Calculations on ScAsTe (Pnma) with a search for surface states (r2SCAN+rVV10) (remark: a narrow gap among heavy atoms, without spin-orbit coupling) yield a calculated in-gap extent of unoccupied surface states below the bulk CBM of 0.03 eV, a calculated energy by which filled surface states extend into the bandgap of 0.00 eV and a calculated total extent of surface states into the band gap of 0.03 eV.

With a search for surface states (r2SCAN), we obtain for PrCd3P3 (P6_3/mmc) (remark: 4f levels left out) a calculated in-gap extent of unoccupied surface states below the bulk CBM of 0.00 eV, a calculated energy by which filled surface states extend into the bandgap of 0.08 eV and a calculated total extent of surface states into the band gap of 0.08 eV.

Calculations on ordered CuInSe0.5S1.5 (C2) with a search for surface states (r2SCAN) (remark: may differ on a face or cut of like energy) yield a calculated in-gap extent of unoccupied surface states below the bulk CBM of 0.00 eV, a calculated energy by which filled surface states extend into the bandgap of 0.00 eV and a calculated total extent of surface states into the band gap of 0.00 eV.

Calculations on IrSbS (Pca2_1) with a search for surface states (r2SCAN) yield a calculated in-gap extent of unoccupied surface states below the bulk CBM of 0.11 eV, a calculated energy by which filled surface states extend into the bandgap of 0.33 eV and a calculated total extent of surface states into the band gap of 0.44 eV.

With a search for surface states (r2SCAN+rVV10), we obtain for Zn3TeS2 (Cc) (remark: may differ on a face or cut of like energy) a calculated in-gap extent of unoccupied surface states below the bulk CBM of 0.00 eV, a calculated energy by which filled surface states extend into the bandgap of 0.00 eV and a calculated total extent of surface states into the band gap of 0.00 eV.

With a search for surface states (r2SCAN), we obtain for CdAsP (Pna21) a calculated in-gap extent of unoccupied surface states below the bulk CBM of 0.00 eV, a calculated energy by which filled surface states extend into the bandgap of 0.00 eV and a calculated total extent of surface states into the band gap of 0.00 eV.

Calculations on zinc-blende ZnS (F-43m) with a search for surface states (r2SCAN+rVV10) yield a calculated in-gap extent of unoccupied surface states below the bulk CBM of 0.00 eV, a calculated energy by which filled surface states extend into the bandgap of 0.00 eV and a calculated total extent of surface states into the band gap of 0.00 eV.

With a search for surface states (r2SCAN), we obtain for zirconium molybdate (ZrMo2O8) (C2/c) (remark: may differ on a face or cut of like energy) a calculated in-gap extent of unoccupied surface states below the bulk CBM of 0.00 eV, a calculated energy by which filled surface states extend into the bandgap of 0.12 eV and a calculated total extent of surface states into the band gap of 0.12 eV.

With a search for surface states (r2SCAN), we obtain for MgSn(BO3)2 (R-3) (remark: may differ on a face or cut of like energy) a calculated in-gap extent of unoccupied surface states below the bulk CBM of 0.51 eV, a calculated energy by which filled surface states extend into the bandgap of 1.06 eV and a calculated total extent of surface states into the band gap of 1.57 eV.

Calculations on cadmium silicon phosphide (CdSiP2) (I-42d) with a search for surface states (r2SCAN) (remark: may differ on a face or cut of like energy) yield a calculated in-gap extent of unoccupied surface states below the bulk CBM of 0.35 eV, a calculated energy by which filled surface states extend into the bandgap of 0.00 eV and a calculated total extent of surface states into the band gap of 0.35 eV.

Calculations on ordered Ga0.2Al0.8Sb (Imm2) with a search for surface states (r2SCAN+rVV10) (remark: may differ on a face or cut of like energy) yield a calculated in-gap extent of unoccupied surface states below the bulk CBM of 0.49 eV, a calculated energy by which filled surface states extend into the bandgap of 0.00 eV and a calculated total extent of surface states into the band gap of 0.49 eV.

Calculations on chalcopyrite cadmium germanium phosphide (I-42d) with a search for surface states (r2SCAN) (remark: may differ on a face or cut of like energy) yield a calculated in-gap extent of unoccupied surface states below the bulk CBM of 0.32 eV, a calculated energy by which filled surface states extend into the bandgap of 0.00 eV and a calculated total extent of surface states into the band gap of 0.32 eV.